Calculated properties

We ran GFN1-xTB (tight binding) on TaNb3S8 (P2/m) (+0.75% biaxial strain in the (001) plane) (remark: doubtful: this method may have relaxed the cell to another structure than the given one) and found that its cell volume per atom is 16.5 A^3/atom.
We ran rVV10 on GeBiSbTe4 (R-3m, rhombohedral) (-1% uniaxial deformation along [1-100]) and found that its a-axis length is 4.371 Å, its length of lattice vector c is 83.68 Å, its volumetric mass density is 6.544 g/cc, its average distance from each atom to its closest neighbor is 3.063 Å, its smallest first-neighbour distance of tellurium is 3.049 Å and its d_max from Te to its first coordination shell is 3.314 Å.
We ran DFT-PBEsol on Hf3TiB4 (Cmmm) (at 12 GPa) and found that its a-axis length is 6.546 Å, its b is 9.270 Å, its length of lattice vector c is 3.287 Å, its volumetric mass density is 10.43 g/cc, its average distance from each atom to its closest neighbor is 2.284 Å and its smallest first-neighbour distance of hafnium is 2.319 Å.
We ran DFT-PBE on ordered AlP0.5As0.5 (P-4m2, tetragonal) and found that its volumetric mass density is 2.996 g/cc, its average distance from each atom to its closest neighbor is 2.418 Å, its a-axis length is 3.974 Å, its length of lattice vector c is 5.612 Å and its mean bond length between the Al site and its 4 nearest neighbours is 2.433 Å.